Relaxed structures from a DFT study of Cu on Zn's site next to In on Zn's site in ZnO (P63mc)

They can include metastable forms and reference structures, such as a clean host or a free molecule. Learned potentials proposed many of the starting structures, and made any amorphous part.

A periodic cell (CuInO150Zn148, charge +1, net moment 1 μB), relaxed in HSE06:
300
Lattice="16.2469 0 0 -8.1234 14.0702 0 0 0 15.663" pbc="T T T"
Zn 0.014 1.863 0.003
Zn 12.976 1.861 0.001
Zn 1.695 4.644 0.023
Zn 11.323 4.705 0.008
Zn 3.327 7.524 0.007
Zn -1.669 10.367 0
Zn 1.664 10.371 0.005
O -1.617 4.648 1.923
O 0.006 1.87 1.983
O 3.252 1.875 1.981
O 6.498 1.874 1.978
O 9.746 1.873 1.979
O 12.993 1.866 1.982
O 1.634 4.695 1.993
O 4.874 4.693 1.982
O 8.121 4.692 1.979
O 11.368 4.692 1.989
O -3.242 7.489 1.972
O -0.003 7.488 2.019
O 3.245 7.505 1.982
O 6.496 7.507 1.979
O 9.746 7.507 1.979
O -4.868 10.309 1.977
O -1.621 10.305 1.977
O 1.618 10.306 1.981
O 4.869 10.318 1.978
O 8.122 10.321 1.976
O -6.495 13.128 1.977
O -3.248 13.126 1.978
O -0.002 13.124 1.98
O 3.245 13.126 1.98
O 6.498 13.133 1.976
Zn 1.632 0.928 2.61
Zn 4.877 0.933 2.607
Zn 8.121 0.935 2.604
Zn 11.365 0.932 2.61
Zn 14.623 0.934 2.608
Zn 0.014 3.736 2.614
Zn 3.266 3.741 2.622
Zn 6.501 3.748 2.607
Zn 9.739 3.747 2.609
Zn 12.982 3.736 2.603
Zn -1.666 6.509 2.623
Zn 4.884 6.565 2.615
Zn 8.121 6.566 2.607
Zn 11.36 6.567 2.613
Zn -3.253 9.369 2.611
Zn 3.255 9.384 2.62
Zn 6.5 9.384 2.605
Zn 9.745 9.384 2.604
Zn -4.874 12.188 2.604
Zn -1.627 12.194 2.611
Zn 1.624 12.196 2.613
Zn 4.876 12.196 2.606
Zn 8.123 12.196 2.604
Zn 1.667 6.546 2.662
Zn -0.003 9.411 2.652
O 1.626 0.936 4.592
O 4.874 0.934 4.59
O 8.123 0.933 4.588
O 11.371 0.935 4.592
O 14.623 0.939 4.591
O 9.747 3.749 4.591
O 0 3.753 4.592
O 3.248 3.751 4.601
O 6.497 3.75 4.59
O 13.002 3.752 4.583
O -1.624 6.548 4.587
O 1.624 6.564 4.62
O 4.87 6.567 4.596
O 8.122 6.566 4.59
O 11.376 6.566 4.593
O -3.245 9.37 4.593
O -0.002 9.369 4.613
O 3.246 9.377 4.599
O 6.497 9.381 4.588
O 9.748 9.38 4.587
O -4.873 12.189 4.588
O -1.624 12.184 4.592
O 1.623 12.185 4.594
O 4.873 12.194 4.589
O 8.123 12.195 4.588
Zn 0.001 1.87 5.219
Zn 3.252 1.87 5.221
Zn 6.499 1.874 5.214
Zn 9.745 1.873 5.216
Zn 12.996 1.872 5.216
Zn -1.626 4.675 5.239
Zn 1.626 4.68 5.239
Zn 4.877 4.689 5.221
Zn 8.123 4.689 5.215
Zn 11.372 4.686 5.214
Zn -3.249 7.497 5.227
Zn -0.008 7.493 5.242
Zn 3.256 7.506 5.24
Zn 6.5 7.506 5.216
Zn 9.746 7.505 5.215
Zn -4.875 10.314 5.213
Zn -1.631 10.316 5.233
Zn 1.627 10.317 5.237
Zn 4.877 10.32 5.218
Zn 8.123 10.319 5.213
Zn -6.498 13.128 5.216
Zn -3.25 13.129 5.215
Zn -0.001 13.13 5.217
Zn 3.249 13.13 5.218
Zn 6.499 13.132 5.217
O 0 1.876 7.203
O 3.248 1.874 7.204
O 6.498 1.874 7.198
O 9.748 1.874 7.2
O 12.998 1.876 7.2
O -1.625 4.689 7.217
O 1.623 4.69 7.22
O 4.874 4.69 7.204
O 8.123 4.69 7.198
O 11.374 4.687 7.198
O -3.244 7.497 7.21
O -0.004 7.498 7.224
O 3.246 7.502 7.221
O 6.498 7.506 7.199
O 9.748 7.505 7.198
O -4.874 10.316 7.197
O -1.623 10.313 7.215
O 1.62 10.314 7.218
O 4.874 10.32 7.201
O 8.123 10.32 7.198
O -6.499 13.132 7.2
O -3.25 13.129 7.199
O -0.001 13.13 7.2
O 3.249 13.131 7.202
O 6.498 13.135 7.201
Zn 1.624 0.935 7.828
Zn 4.875 0.935 7.822
Zn 8.123 0.938 7.822
Zn 11.372 0.938 7.824
Zn 14.621 0.938 7.829
Zn 0 3.744 7.837
Zn 3.255 3.747 7.828
Zn 6.501 3.749 7.823
Zn 12.991 3.747 7.831
Zn 9.746 3.75 7.821
Zn 1.624 6.564 7.848
Zn 4.88 6.564 7.827
Zn 8.123 6.566 7.82
Zn 11.367 6.562 7.82
Zn -3.255 9.379 7.824
Zn -0.002 9.377 7.846
Zn 3.254 9.384 7.831
Zn 6.5 9.382 7.824
Zn 9.746 9.381 7.821
Zn -4.875 12.193 7.822
Zn -1.626 12.197 7.825
Zn 1.624 12.198 7.826
Zn 4.876 12.196 7.825
Zn 8.123 12.195 7.824
Zn -1.627 6.56 7.853
O 1.622 0.94 9.815
O 4.875 0.937 9.808
O 8.123 0.938 9.808
O 11.373 0.941 9.811
O 14.622 0.944 9.818
O -0.001 3.749 9.823
O 3.253 3.75 9.814
O 6.5 3.75 9.808
O 9.746 3.752 9.807
O 12.993 3.752 9.817
O -1.623 6.563 9.846
O 1.623 6.567 9.843
O 4.879 6.565 9.812
O 8.122 6.566 9.806
O 11.366 6.564 9.806
O -3.255 9.382 9.81
O -0.001 9.375 9.84
O 3.254 9.385 9.816
O 6.499 9.383 9.809
O 9.746 9.383 9.807
O -4.876 12.195 9.809
O -1.625 12.197 9.811
O 1.625 12.199 9.812
O 4.875 12.198 9.811
O 8.122 12.198 9.81
Zn 0.001 1.871 10.446
Zn 3.252 1.871 10.431
Zn 6.499 1.876 10.43
Zn 9.746 1.877 10.43
Zn 12.994 1.875 10.44
Zn -1.629 4.673 10.439
Zn 1.629 4.677 10.43
Zn 4.88 4.688 10.43
Zn 8.122 4.691 10.429
Zn 11.365 4.69 10.431
Zn -3.267 7.508 10.422
Zn 3.264 7.51 10.425
Zn 6.504 7.508 10.43
Zn 9.741 7.508 10.427
Zn -4.881 10.322 10.433
Zn -1.637 10.325 10.425
Zn 1.634 10.328 10.426
Zn 4.881 10.325 10.435
Zn 8.123 10.322 10.431
Zn -6.5 13.132 10.433
Zn -3.253 13.134 10.43
Zn -0.001 13.137 10.431
Zn 3.252 13.137 10.43
Zn 6.5 13.136 10.435
Zn 0 7.503 10.46
O 0.003 1.884 12.439
O 3.251 1.871 12.418
O 6.498 1.876 12.417
O 9.745 1.878 12.417
O 12.994 1.882 12.431
O -1.629 4.666 12.437
O 1.632 4.676 12.426
O 4.878 4.692 12.418
O 8.121 4.694 12.415
O 11.364 4.693 12.42
O -3.273 7.51 12.411
O 3.268 7.514 12.419
O 6.503 7.513 12.417
O 9.738 7.513 12.413
O -4.878 10.321 12.421
O -1.638 10.326 12.419
O 1.636 10.329 12.42
O 4.878 10.327 12.424
O 8.121 10.327 12.419
O -6.5 13.135 12.42
O -3.254 13.134 12.417
O -0.001 13.134 12.419
O 3.253 13.138 12.418
O 6.499 13.143 12.423
O 0.002 7.502 12.488
Zn 1.63 0.935 13.044
Zn 4.878 0.937 13.04
Zn 8.122 0.942 13.041
Zn 11.366 0.941 13.041
Zn 14.62 0.944 13.048
Zn 3.269 3.739 13.038
Zn 6.503 3.75 13.04
Zn 9.738 3.751 13.042
Zn -1.671 6.547 12.981
Zn 1.669 6.548 12.979
Zn 4.894 6.564 13.037
Zn 8.121 6.567 13.039
Zn 11.348 6.568 13.035
Zn -3.262 9.383 13.041
Zn -0.001 9.423 12.981
Zn 3.261 9.39 13.04
Zn 6.503 9.386 13.042
Zn 9.741 9.386 13.04
Zn -4.877 12.197 13.042
Zn -1.63 12.209 13.036
Zn 1.628 12.212 13.037
Zn 4.877 12.203 13.043
Zn 8.122 12.2 13.042
Zn 0.01 3.752 13.057
Zn 12.971 3.75 13.051
O 1.631 0.94 15.033
O 4.88 0.936 15.027
O 8.122 0.939 15.028
O 11.362 0.938 15.028
O 14.621 0.961 15.038
O 3.284 3.737 15.027
O 6.504 3.747 15.026
O 9.729 3.749 15.028
O -1.702 6.532 14.983
O 1.7 6.537 15.011
O 4.895 6.56 15.027
O 8.118 6.566 15.027
O 11.336 6.568 15.022
O -3.246 9.373 15.034
O 0.002 9.445 15.012
O 3.246 9.383 15.034
O 6.497 9.386 15.031
O 9.743 9.388 15.029
O -4.873 12.192 15.03
O -1.627 12.21 15.025
O 1.625 12.212 15.026
O 4.874 12.203 15.031
O 8.12 12.205 15.03
O 0.045 3.78 15.072
O 12.932 3.754 15.055
In -0.018 7.48 15.613
Zn 3.262 1.861 15.66
Zn 6.501 1.875 15.655
Zn 9.74 1.878 15.657
Cu -1.644 4.483 15.66
Zn 4.898 4.687 15.661
Zn 8.115 4.693 15.657
Zn -3.314 7.496 15.653
Zn 6.512 7.513 15.658
Zn 9.724 7.518 15.657
Zn -4.882 10.32 15.655
Zn 4.884 10.332 15.656
Zn 8.12 10.33 15.654
Zn -6.498 13.13 15.655
Zn -3.257 13.14 15.656
Zn -0.002 13.144 15.658
Zn 3.253 13.142 15.659
Zn 6.5 13.144 15.655

A periodic cell (CuInO150Zn148), relaxed in HSE06:
300
Lattice="16.2469 0 0 -8.1234 14.0702 0 0 0 15.663" pbc="T T T"
Zn 1.667 4.717 0.011
Zn 11.329 4.717 0.011
O 0.015 1.829 1.984
O 12.98 1.829 1.984
O 3.254 1.873 1.982
O 6.498 1.875 1.982
O 9.742 1.873 1.982
O 1.637 4.696 2.003
O 4.879 4.694 1.988
O 8.116 4.694 1.988
O 11.359 4.696 2.003
O -3.33 7.545 1.956
O 0.079 7.545 1.956
O 3.277 7.518 1.981
O 6.498 7.512 1.983
O 9.719 7.518 1.981
O -4.893 10.329 1.98
O -1.626 10.309 1.98
O 1.642 10.329 1.979
O 4.879 10.322 1.983
O 8.117 10.322 1.983
O -6.498 13.12 1.982
O -3.249 13.128 1.983
O -0.002 13.128 1.983
O 3.247 13.12 1.982
O 6.498 13.122 1.982
O -1.626 4.546 2.058
In -1.625 6.513 2.454
Zn 1.642 0.918 2.609
Zn 4.877 0.936 2.604
Zn 8.119 0.936 2.604
Zn 11.354 0.918 2.609
Zn 14.621 0.927 2.604
Zn 0.043 3.687 2.601
Zn 3.264 3.743 2.61
Zn 6.498 3.747 2.61
Zn 9.732 3.743 2.61
Zn 12.953 3.687 2.601
Zn 1.695 6.561 2.618
Zn 4.889 6.566 2.613
Zn 8.107 6.566 2.613
Zn 11.301 6.561 2.618
Zn -3.274 9.435 2.61
Zn 0.023 9.435 2.61
Zn 3.262 9.39 2.611
Zn 6.498 9.384 2.61
Zn 9.734 9.39 2.611
Zn -4.876 12.202 2.611
Zn -1.626 12.197 2.604
Zn 1.625 12.202 2.611
Zn 4.874 12.195 2.608
Zn 8.121 12.195 2.608
O 1.632 0.93 4.596
O 4.876 0.934 4.591
O 8.12 0.934 4.591
O 11.363 0.93 4.596
O 14.621 0.935 4.593
O 0.016 3.742 4.601
O 3.255 3.749 4.596
O 6.498 3.749 4.595
O 9.74 3.749 4.596
O 12.98 3.742 4.601
O -1.626 6.569 4.567
O 1.626 6.568 4.595
O 4.874 6.566 4.598
O 8.122 6.566 4.598
O 11.37 6.568 4.595
O -3.249 9.378 4.589
O -0.003 9.378 4.589
O 3.247 9.379 4.597
O 6.498 9.38 4.596
O 9.749 9.379 4.597
O -4.871 12.189 4.596
O -1.626 12.187 4.591
O 1.62 12.189 4.596
O 4.872 12.192 4.595
O 8.124 12.192 4.595
Zn 0.004 1.863 5.218
Zn 3.253 1.872 5.219
Zn 6.498 1.873 5.219
Zn 9.743 1.872 5.219
Zn 12.991 1.863 5.218
Zn -1.626 4.651 5.203
Zn 1.632 4.685 5.222
Zn 4.877 4.689 5.222
Zn 8.119 4.689 5.222
Zn 11.364 4.685 5.222
Zn -3.268 7.512 5.231
Zn 0.017 7.512 5.231
Zn 3.256 7.506 5.228
Zn 6.498 7.506 5.224
Zn 9.74 7.506 5.228
Zn -4.877 10.319 5.226
Zn -1.626 10.319 5.226
Zn 1.626 10.319 5.226
Zn 4.874 10.319 5.221
Zn 8.121 10.319 5.221
Zn -6.498 13.127 5.222
Zn -3.248 13.131 5.219
Zn -0.003 13.131 5.219
Zn 3.246 13.127 5.222
Zn 6.498 13.13 5.217
O 0.001 1.873 7.202
O 3.251 1.874 7.203
O 6.498 1.874 7.204
O 9.745 1.874 7.203
O 12.995 1.873 7.202
O -1.626 4.692 7.184
O 1.627 4.694 7.205
O 4.875 4.691 7.205
O 8.121 4.691 7.205
O 11.369 4.694 7.205
O -3.248 7.502 7.2
O -0.004 7.502 7.2
O 3.247 7.504 7.209
O 6.498 7.505 7.207
O 9.749 7.504 7.209
O -4.87 10.314 7.208
O -1.626 10.312 7.208
O 1.619 10.314 7.208
O 4.872 10.317 7.205
O 8.123 10.317 7.205
O -6.497 13.129 7.205
O -3.248 13.13 7.204
O -0.003 13.13 7.204
O 3.246 13.129 7.205
O 6.498 13.13 7.202
Zn 1.626 0.937 7.828
Zn 4.874 0.936 7.831
Zn 8.122 0.936 7.831
Zn 11.37 0.937 7.828
Zn 14.621 0.936 7.826
Zn 3.251 3.75 7.828
Zn 6.498 3.75 7.832
Zn 9.745 3.75 7.828
Zn -0.001 3.751 7.82
Zn 12.997 3.751 7.82
Zn -1.626 6.56 7.832
Zn 1.623 6.566 7.838
Zn 4.874 6.565 7.832
Zn 8.122 6.565 7.832
Zn 11.373 6.566 7.838
Zn -3.249 9.376 7.843
Zn -0.002 9.376 7.843
Zn 3.249 9.381 7.832
Zn 6.498 9.381 7.831
Zn 9.747 9.381 7.832
Zn -4.873 12.193 7.831
Zn -1.626 12.192 7.831
Zn 1.622 12.193 7.831
Zn 4.873 12.195 7.829
Zn 8.122 12.195 7.829
O 1.626 0.939 9.811
O 4.874 0.937 9.815
O 8.122 0.937 9.815
O 11.369 0.939 9.811
O 14.621 0.939 9.807
O -0.002 3.754 9.801
O 3.251 3.751 9.81
O 6.498 3.751 9.815
O 9.745 3.751 9.81
O 12.997 3.754 9.801
O -1.626 6.569 9.808
O 1.619 6.572 9.819
O 4.873 6.566 9.815
O 8.123 6.566 9.815
O 11.377 6.572 9.819
O -3.249 9.372 9.825
O -0.002 9.372 9.825
O 3.249 9.382 9.815
O 6.498 9.382 9.814
O 9.746 9.382 9.815
O -4.873 12.193 9.815
O -1.626 12.192 9.815
O 1.622 12.193 9.815
O 4.873 12.196 9.813
O 8.123 12.196 9.813
Zn -0.001 1.879 10.432
Zn 3.248 1.877 10.442
Zn 6.498 1.876 10.441
Zn 9.747 1.877 10.442
Zn 12.997 1.879 10.432
Zn -1.626 4.693 10.437
Zn 1.624 4.689 10.43
Zn 4.873 4.689 10.44
Zn 8.123 4.689 10.44
Zn 11.372 4.689 10.43
Zn 3.248 7.505 10.438
Zn 6.498 7.505 10.438
Zn 9.747 7.505 10.438
Zn -4.875 10.318 10.439
Zn -1.626 10.318 10.442
Zn 1.624 10.318 10.439
Zn 4.874 10.322 10.439
Zn 8.122 10.322 10.439
Zn -6.499 13.135 10.438
Zn -3.25 13.133 10.441
Zn -0.001 13.133 10.441
Zn 3.248 13.135 10.438
Zn 6.498 13.136 10.438
Zn -3.241 7.495 10.467
Zn -0.01 7.495 10.467
O 0 1.876 12.411
O 3.249 1.879 12.426
O 6.498 1.876 12.426
O 9.747 1.879 12.426
O 12.996 1.876 12.411
O -1.626 4.696 12.408
O 1.636 4.694 12.407
O 4.875 4.692 12.424
O 8.121 4.692 12.424
O 11.36 4.695 12.407
O 3.255 7.51 12.422
O 6.498 7.509 12.422
O 9.741 7.51 12.422
O -4.876 10.32 12.423
O -1.626 10.322 12.425
O 1.625 10.32 12.423
O 4.875 10.324 12.422
O 8.121 10.324 12.422
O -6.499 13.135 12.421
O -3.249 13.134 12.425
O -0.002 13.134 12.425
O 3.248 13.135 12.421
O 6.498 13.136 12.421
O -3.241 7.493 12.452
O -0.01 7.494 12.452
Zn 1.62 0.943 13.05
Zn 11.376 0.943 13.05
Zn 14.621 0.947 13.044
Zn 0.005 3.757 13.045
Zn 6.498 3.753 13.048
Zn 12.991 3.757 13.045
Zn 1.634 6.561 13.038
Zn 4.876 6.566 13.045
Zn 8.12 6.566 13.045
Zn 11.362 6.561 13.038
Zn -3.25 9.38 13.041
Zn -0.001 9.38 13.041
Zn 3.251 9.385 13.044
Zn 6.498 9.384 13.045
Zn 9.744 9.385 13.044
Zn -4.876 12.198 13.045
Zn 1.625 12.198 13.045
Zn 4.874 12.201 13.046
Zn 8.122 12.201 13.046
Zn 4.872 0.941 13.051
Zn 8.124 0.941 13.051
Zn 3.247 3.755 13.055
Zn 9.748 3.755 13.055
Zn -1.626 12.197 13.051
Zn -1.626 6.532 13.15
O 1.637 0.921 15.033
O 4.875 0.938 15.036
O 8.121 0.938 15.036
O 11.359 0.921 15.033
O 14.621 0.924 15.028
O 0.175 3.701 15.004
O 6.498 3.75 15.034
O 12.821 3.701 15.004
O 3.282 3.755 15.039
O 9.713 3.755 15.039
O 1.664 6.582 15.028
O 4.885 6.57 15.032
O 8.111 6.57 15.032
O 11.332 6.582 15.028
O -3.265 9.412 15.029
O 0.014 9.412 15.029
O 3.258 9.392 15.031
O 6.498 9.385 15.032
O 9.738 9.392 15.031
O -4.874 12.201 15.031
O -1.626 12.198 15.038
O 1.623 12.201 15.031
O 4.873 12.195 15.032
O 8.122 12.195 15.032
O -1.626 6.631 15.12
Cu -1.626 4.219 15.389
Zn -3.28 7.516 15.572
Zn 0.029 7.516 15.572
Zn -1.626 10.317 15.645
Zn 0.003 1.864 15.656
Zn 3.245 1.881 15.652
Zn 6.498 1.876 15.655
Zn 9.751 1.881 15.652
Zn 12.993 1.864 15.656
Zn 4.888 4.697 15.661
Zn 8.108 4.697 15.661
Zn 3.275 7.522 15.653
Zn 6.498 7.514 15.658
Zn 9.721 7.522 15.653
Zn -4.889 10.332 15.652
Zn 1.638 10.332 15.652
Zn 4.88 10.327 15.658
Zn 8.116 10.327 15.658
Zn -6.5 13.129 15.656
Zn -3.251 13.135 15.655
Zn 0 13.135 15.655
Zn 3.249 13.129 15.656
Zn 6.498 13.13 15.657

A periodic cell (CuInO150Zn148, charge +1, net moment 1 μB), relaxed in DD-r2SCAN (23.1% exact exchange):
300
Lattice="16.1289 0 0 -8.0644 13.968 0 0 0 15.5288" pbc="T T T"
Zn 3.24 1.847 -0.001
Zn 0.016 1.855 0.003
Zn 12.879 1.85 0.003
Zn 1.691 4.612 0.026
Zn 4.864 4.653 0
Zn 11.234 4.673 0.013
Zn 3.304 7.47 0.008
Zn -1.656 10.292 0.002
Zn 1.65 10.295 0.006
O -1.607 4.614 1.913
O 0.007 1.86 1.968
O 3.228 1.862 1.968
O 6.45 1.86 1.964
O 9.674 1.86 1.965
O 12.898 1.854 1.969
O 1.622 4.663 1.981
O 4.837 4.66 1.969
O 8.061 4.659 1.966
O 11.283 4.659 1.978
O -3.217 7.432 1.959
O -0.005 7.431 2.006
O 3.22 7.451 1.969
O 6.448 7.454 1.966
O 9.675 7.453 1.966
O -4.831 10.233 1.963
O -1.609 10.228 1.964
O 1.604 10.229 1.968
O 4.832 10.244 1.964
O 8.063 10.247 1.962
O -6.448 13.033 1.963
O -3.224 13.03 1.965
O -0.002 13.027 1.966
O 3.22 13.03 1.966
O 6.45 13.041 1.961
Zn 1.619 0.923 2.588
Zn 4.841 0.925 2.585
Zn 8.062 0.927 2.583
Zn 11.282 0.925 2.589
Zn 14.517 0.931 2.586
Zn 0.01 3.713 2.594
Zn 3.241 3.714 2.602
Zn 6.453 3.721 2.585
Zn 9.667 3.72 2.589
Zn 12.89 3.712 2.583
Zn -1.653 6.455 2.605
Zn 1.652 6.501 2.644
Zn 4.847 6.518 2.594
Zn 8.062 6.52 2.585
Zn 11.278 6.521 2.594
Zn -3.228 9.298 2.591
Zn -0.004 9.338 2.634
Zn 3.23 9.317 2.599
Zn 6.452 9.318 2.583
Zn 9.673 9.317 2.583
Zn -4.839 12.098 2.583
Zn -1.616 12.103 2.59
Zn 1.611 12.105 2.593
Zn 4.841 12.109 2.584
Zn 8.063 12.109 2.582
O 12.907 3.726 4.549
O 1.614 0.93 4.556
O 4.839 0.927 4.553
O 8.063 0.925 4.552
O 11.288 0.928 4.556
O 14.516 0.934 4.554
O 0 3.727 4.558
O 3.224 3.724 4.566
O 6.449 3.723 4.553
O 9.676 3.722 4.556
O -1.612 6.501 4.556
O 1.611 6.517 4.588
O 4.833 6.52 4.56
O 8.063 6.519 4.553
O 11.293 6.519 4.559
O -3.221 9.301 4.558
O -0.002 9.3 4.58
O 3.221 9.309 4.564
O 6.449 9.314 4.552
O 9.676 9.312 4.551
O -4.838 12.1 4.551
O -1.613 12.094 4.556
O 1.611 12.095 4.559
O 4.838 12.106 4.553
O 8.063 12.108 4.551
Zn 0.001 1.857 5.175
Zn 3.228 1.856 5.177
Zn 6.452 1.86 5.17
Zn 9.674 1.859 5.172
Zn 12.901 1.859 5.172
Zn -1.614 4.641 5.198
Zn 1.613 4.646 5.198
Zn 4.842 4.655 5.177
Zn 8.063 4.656 5.171
Zn 11.288 4.652 5.17
Zn -3.225 7.442 5.187
Zn -0.01 7.438 5.205
Zn 3.231 7.452 5.2
Zn 6.452 7.453 5.172
Zn 9.674 7.451 5.171
Zn -4.839 10.239 5.169
Zn -1.619 10.24 5.193
Zn 1.614 10.241 5.196
Zn 4.84 10.246 5.174
Zn 8.064 10.245 5.169
Zn -6.451 13.033 5.171
Zn -3.227 13.033 5.171
Zn -0.002 13.034 5.173
Zn 3.225 13.034 5.174
Zn 6.451 13.038 5.172
O -0.001 1.863 7.145
O 3.225 1.86 7.145
O 6.451 1.861 7.139
O 9.676 1.86 7.141
O 12.903 1.863 7.142
O 4.839 4.656 7.145
O 8.063 4.657 7.139
O 11.29 4.653 7.14
O 6.45 7.452 7.14
O 9.677 7.451 7.139
O -4.838 10.241 7.138
O 4.838 10.245 7.143
O 8.063 10.246 7.139
O -6.452 13.036 7.141
O -3.226 13.033 7.14
O -0.002 13.035 7.142
O 3.225 13.035 7.143
O 6.451 13.04 7.142
O -1.613 4.655 7.163
O 1.611 4.657 7.165
O -3.219 7.442 7.156
O -0.005 7.444 7.171
O 3.222 7.448 7.166
O -1.611 10.238 7.159
O 1.607 10.239 7.162
Zn 1.612 0.928 7.761
Zn 4.84 0.928 7.756
Zn 8.063 0.931 7.756
Zn 11.289 0.931 7.758
Zn 14.515 0.932 7.764
Zn -0.001 3.717 7.772
Zn 3.231 3.72 7.762
Zn 6.454 3.722 7.756
Zn 9.674 3.723 7.754
Zn 12.896 3.72 7.766
Zn -1.615 6.512 7.794
Zn 1.612 6.517 7.787
Zn 4.845 6.516 7.761
Zn 8.063 6.519 7.754
Zn 11.283 6.515 7.754
Zn -3.232 9.311 7.76
Zn -0.002 9.308 7.786
Zn 3.231 9.317 7.766
Zn 6.453 9.315 7.757
Zn 9.674 9.314 7.755
Zn -4.84 12.104 7.756
Zn -1.614 12.108 7.76
Zn 1.612 12.11 7.76
Zn 4.84 12.108 7.759
Zn 8.063 12.107 7.758
O 1.61 0.932 9.733
O 4.84 0.93 9.726
O 8.064 0.931 9.726
O 11.29 0.934 9.729
O 14.515 0.937 9.737
O 0 3.721 9.744
O 3.231 3.722 9.733
O 6.453 3.723 9.726
O 9.674 3.724 9.725
O 12.897 3.724 9.737
O 4.844 6.518 9.732
O 8.062 6.519 9.724
O 11.282 6.516 9.725
O -3.232 9.314 9.731
O 3.231 9.318 9.737
O 6.452 9.316 9.728
O 9.674 9.316 9.726
O -4.841 12.106 9.727
O -1.614 12.108 9.731
O 1.612 12.11 9.731
O 4.84 12.11 9.73
O 8.062 12.11 9.729
O -1.611 6.514 9.773
O 1.61 6.521 9.767
O -0.001 9.305 9.766
Zn 3.228 1.857 10.342
Zn 6.452 1.862 10.341
Zn 9.674 1.863 10.341
Zn 1.619 4.642 10.341
Zn 4.845 4.654 10.342
Zn 8.063 4.657 10.34
Zn 11.28 4.655 10.342
Zn -3.245 7.454 10.334
Zn 3.242 7.457 10.338
Zn 6.457 7.455 10.342
Zn 9.67 7.454 10.338
Zn -4.846 10.247 10.346
Zn 8.063 10.248 10.343
Zn -1.626 10.251 10.338
Zn 1.622 10.253 10.339
Zn 4.846 10.251 10.348
Zn -6.452 13.036 10.344
Zn -3.23 13.038 10.341
Zn -0.002 13.041 10.343
Zn 3.228 13.041 10.342
Zn 6.452 13.041 10.347
Zn 0.001 1.856 10.359
Zn 12.899 1.86 10.352
Zn -1.618 4.635 10.353
Zn 0 7.448 10.381
O 0.004 1.869 12.336
O 3.228 1.857 12.314
O 6.451 1.862 12.313
O 9.674 1.864 12.313
O 12.898 1.867 12.327
O -1.617 4.625 12.337
O 1.623 4.641 12.321
O 4.844 4.659 12.314
O 8.061 4.661 12.311
O 11.279 4.66 12.315
O -3.251 7.455 12.308
O 3.247 7.461 12.316
O 6.456 7.46 12.313
O 9.665 7.46 12.309
O -4.843 10.246 12.319
O -1.628 10.25 12.317
O 1.625 10.254 12.318
O 4.843 10.254 12.321
O 8.062 10.253 12.315
O -6.452 13.039 12.317
O -3.231 13.038 12.313
O -0.002 13.038 12.315
O 3.229 13.042 12.314
O 6.452 13.049 12.32
O 0.002 7.445 12.396
Zn 1.619 0.928 12.933
Zn 4.842 0.93 12.929
Zn 8.063 0.934 12.93
Zn 11.282 0.933 12.93
Zn 14.513 0.939 12.937
Zn 0.014 3.724 12.945
Zn 3.247 3.711 12.927
Zn 6.456 3.722 12.929
Zn 9.666 3.724 12.931
Zn 12.871 3.722 12.94
Zn -1.663 6.494 12.866
Zn 1.662 6.499 12.869
Zn 4.859 6.517 12.927
Zn 8.062 6.52 12.929
Zn 11.263 6.52 12.924
Zn -3.239 9.314 12.932
Zn 3.238 9.323 12.931
Zn 6.455 9.319 12.932
Zn 9.669 9.318 12.93
Zn -0.001 9.357 12.872
Zn -4.842 12.108 12.932
Zn -1.619 12.12 12.925
Zn 1.616 12.123 12.926
Zn 4.842 12.116 12.932
Zn 8.063 12.113 12.931
O 1.62 0.934 14.907
O 4.845 0.928 14.901
O 8.062 0.932 14.901
O 11.278 0.932 14.902
O 14.515 0.961 14.913
O 3.264 3.708 14.9
O 6.457 3.719 14.9
O 9.656 3.721 14.902
O 12.83 3.731 14.928
O 0.05 3.76 14.943
O -1.695 6.466 14.855
O 1.694 6.488 14.884
O 4.862 6.513 14.901
O 8.059 6.519 14.901
O 11.25 6.52 14.896
O -3.22 9.298 14.909
O 3.222 9.316 14.909
O 6.449 9.319 14.905
O 9.672 9.322 14.903
O 0 9.376 14.886
O -4.837 12.102 14.905
O -1.615 12.121 14.899
O 1.613 12.124 14.9
O 4.839 12.118 14.906
O 8.061 12.119 14.904
Zn 6.453 1.861 15.522
Zn 9.668 1.865 15.524
Cu -1.634 4.448 15.506
Zn 8.055 4.66 15.524
Zn -3.292 7.435 15.522
In -0.02 7.42 15.476
Zn 6.465 7.461 15.525
Zn 9.651 7.465 15.525
Zn -4.844 10.243 15.522
Zn 4.847 10.26 15.523
Zn 8.061 10.258 15.52
Zn -6.45 13.035 15.522
Zn -3.233 13.043 15.524
Zn -0.003 13.048 15.525
Zn 3.229 13.047 15.526
Zn 6.452 13.054 15.52
